Simulation summary

Sn3Sb2Se6 (space group P-3) by r²SCAN+rVV10 → mean Bader basin volume (Sn) 23.9 Å³, mean Bader basin volume (Sb) 25.2 Å³, mean Bader basin volume (Se) 33.1 Å³
CrZr2S4 (space group C2/m) by r2SCAN meta-GGA → mean Bader basin volume (Cr) 11.0 Å³, mean Bader basin volume (Zr) 13.1 Å³, mean Bader basin volume (S) 24.6 Å³
ScAuGa (space group P-6m2) by r2SCAN meta-GGA → mean Bader basin volume (Sc) 11.4 Å³, mean Bader basin volume (Au) 25.9 Å³, mean Bader basin volume (Ga) 17.7 Å³
RbInCl2F2 (space group P4/mmm) by r²SCAN+rVV10 → mean Bader basin volume (Rb) 27.8 Å³, mean Bader basin volume (In) 11.8 Å³, mean Bader basin volume (Cl) 32.8 Å³, mean Bader basin volume (F) 16.7 Å³
AsCoV6 (space group Pm-3, cubic) by r2SCAN meta-GGA → mean Bader basin volume (V) 11.3 Å³, mean Bader basin volume (Co) 15.7 Å³, mean Bader basin volume (As) 18.5 Å³
C14H15IO4S (space group P-1, triclinic) by r²SCAN+rVV10 → mean Bader basin volume (C) 9.3 Å³, mean Bader basin volume (H) 6.4 Å³, mean Bader basin volume (O) 16.2 Å³, mean Bader basin volume (S) 17.0 Å³, mean Bader basin volume (I) 43.2 Å³
NiPtPoO6 (space group P42nm) by r²SCAN+U → mean Bader basin volume (Ni) 8.4 Å³, mean Bader basin volume (Pt) 12.2 Å³, mean Bader basin volume (Po) 12.8 Å³, mean Bader basin volume (O) 11.8 Å³
CsBiCdTe3 (space group Cmcm) by r²SCAN+rVV10 → mean Bader basin volume (Cs) 39.4 Å³, mean Bader basin volume (Bi) 26.1 Å³, mean Bader basin volume (Cd) 22.5 Å³, mean Bader basin volume (Te) 45.9 Å³